formula & space group & case & theory & remark & result \\
\hline
Ca2MnWO6 & P21/c & Mo-on-W substitution, 1 in 4 & r²SCAN+rVV10 & not the ground state & total spin magnetic moment of the cell 20 μB; largest local spin magnetic moment μ_spin 4.229 μB \\
EuBrI & Pnma & neutral Br monovacancy, 24-atom cell & MVS & - & total spin magnetic moment of the cell 57 μB; largest local spin magnetic moment μ_spin 6.711 μB \\
graphite (C) & P63/mmc & Cl at a substitutional site (site 2 of 2), 2.78% Cl & HSE06 & doubtful: a missing or small moment may come from starting with too little spin, or none & total spin magnetic moment of the cell 0.000 μB; largest local spin magnetic moment μ_spin 0.000 μB \\
MnRh2S4 & I41/amd & Pt-on-Rh substitution, 1 in 8 & LDA & doubtful & total spin magnetic moment of the cell 0.175 μB; largest local spin magnetic moment μ_spin 3.917 μB \\
ScAg2ZnF7 & Imm2 & Cu substituting for Zn, 1 in 4 & LDA+U & - & total spin magnetic moment of the cell 1 μB; largest local spin magnetic moment μ_spin 0.789 μB \\
ilmenite-type LiNbO3 & - & Pb-on-Nb substitution, 1 in 8 & PBEsol & - & total spin magnetic moment of the cell 1 μB; largest local spin magnetic moment μ_spin 0.138 μB \\
Rb2CdPb & Cmcm & neutral Pb monovacancy, 32-atom cell & r²SCAN+rVV10 & doubtful: the moment doesn't fit the electron count, so bands are partly filled on this k-mesh & total spin magnetic moment of the cell 0.750 μB; largest local spin magnetic moment μ_spin 0.036 μB \\
BiTaO4 & P-1 & Ir-on-Ta substitution (site 1 of 2), 1 in 4 & vdW-DF-cx & - & total spin magnetic moment of the cell 1.995 μB; largest local spin magnetic moment μ_spin 0.927 μB \\
MgCd4Zn3S8 & P3m1 & In-on-Zn substitution (site 3 of 3), 16.7% In & PBEsol & doubtful & total spin magnetic moment of the cell 0.067 μB; largest local spin magnetic moment μ_spin 0.015 μB \\
ordered In1.5Al0.5Se3 & Cm & Hg-on-In substitution (4-fold site), 1 in 12 & TASK & doubtful & total spin magnetic moment of the cell 0.982 μB \\
CsK2ScP2O8 & P-3m1 & Ca-on-K substitution, 1 in 4 & PBEsol & doubtful & total spin magnetic moment of the cell 0.424 μB; largest local spin magnetic moment μ_spin 0.360 μB \\
In5Al2PAs6 & Imm2 & neutral native As interstitial, 28-atom cell & HSE06 & doubtful & total spin magnetic moment of the cell 0.500 μB; largest local spin magnetic moment μ_spin 0.141 μB \\
MgCd3Hg2Te6 & P3m1 & neutral Cd monovacancy (site 1 of 3), 36-atom cell & HSE06 & doubtful & total spin magnetic moment of the cell 0.000 μB \\
trirutile Li2GeF6 & - & Pb-on-Li substitution, 1 in 8 & r²SCAN & - & total spin magnetic moment of the cell 1 μB; largest local spin magnetic moment μ_spin 0.248 μB \\
Ga2Al2NP3 & P1 & neutral P vacancy (site 2 of 3), 32-atom cell & PBEsol & doubtful & total spin magnetic moment of the cell 0.327 μB; largest local spin magnetic moment μ_spin 0.027 μB \\
Hg3AsS4Br & P63mc & In-on-Hg substitution, 1 in 12 & HSE06 & doubtful & total spin magnetic moment of the cell 0.500 μB; largest local spin magnetic moment μ_spin 0.122 μB \\
Nb2Mn3Ge & R-3m & neutral Ge vacancy, 24-atom cell & revTPSS & doubtful & total spin magnetic moment of the cell 15.63 μB \\
Ca2Nb2O7 & Fd-3m & Pt-on-Nb substitution, 1 in 8 & PBEsol & - & total spin magnetic moment of the cell 1 μB; largest local spin magnetic moment μ_spin 0.156 μB \\
TiMnPtAl & F-43m & Ag-on-Pt substitution, 1 in 8 & r²SCAN+rVV10 & doubtful: the moment doesn't fit the electron count, so bands are partly filled on this k-mesh & total spin magnetic moment of the cell 18.59 μB; largest local spin magnetic moment μ_spin 3.698 μB \\
Ga3Al2N4P & Cm & Hg-on-Al substitution (site 1 of 2), 1 in 6 & TASK & doubtful & total spin magnetic moment of the cell 0.336 μB; largest local spin magnetic moment μ_spin 0.058 μB \\
tetragonal LaVO4 & - & Pt-on-vanadium substitution, 12.5% Pt & TM & - & total spin magnetic moment of the cell 1.001 μB; largest local spin magnetic moment μ_spin 0.442 μB \\
Rb3Mn2Br7 & I4/mmm & neutral Mn monovacancy, 24-atom cell & PBEsol+SOC & not the ground state & total spin magnetic moment of the cell 13.01 μB; largest local spin magnetic moment μ_spin 4.127 μB; largest single-atom μ_orb (magnitude) 0.048 μB \\
8H-SiC & - & Zn-on-Si substitution (site 4 of 4), 3.12% Zn & PBEsol+D3 & doubtful & total spin magnetic moment of the cell 0.200 μB; largest local spin magnetic moment μ_spin 0.044 μB \\
CuSO4 & P-42c & N substituting for O, 1 in 16 & PBEsol & - & total spin magnetic moment of the cell 2.999 μB; largest local spin magnetic moment μ_spin 0.592 μB \\
Mg2SiTe4 & I-42m & Sb substituting for Te, 1 in 20 & HLE17 & - & total spin magnetic moment of the cell 1 μB; largest local spin magnetic moment μ_spin 0.380 μB \\
CdCN2 & R-3m & Mn substituting for Cd, 1 in 13 & PBEsol & - & total spin magnetic moment of the cell 5 μB; largest local spin magnetic moment μ_spin 4.233 μB \\
FeAl2B2 & P4/mbm & Cd substituting for Al, 1 in 16 & PBEsol & doubtful & total spin magnetic moment of the cell 0.000 μB \\
La2Cu2O5 & Pbam & Gd substituting for La, 1 in 8 & HSE12s & doubtful & total spin magnetic moment of the cell 1 μB \\
InGa4N5 & Cm & Mn substituting for Ga (site 3 of 4), 1 in 12 & LDA & - & total spin magnetic moment of the cell 4 μB; largest local spin magnetic moment μ_spin 3.324 μB \\
Mg2MnCl6 & - & neutral Mn-on-Mg antisite in a sheet, 27-atom cell & r²SCAN+rVV10 & - & total spin magnetic moment of the cell 20 μB; largest local spin magnetic moment μ_spin 4.562 μB \\
α-MoO3 & - & Ge-on-Mo substitution, 25% Ge & r²SCAN & - & total spin magnetic moment of the cell 2 μB; largest local spin magnetic moment μ_spin 0.828 μB \\
CaAl2O4 & P21/m & Be-on-Al substitution (site 2 of 2), 1 in 8 & vdW-DF-cx & doubtful & total spin magnetic moment of the cell 0.378 μB; largest local spin magnetic moment μ_spin 0.115 μB \\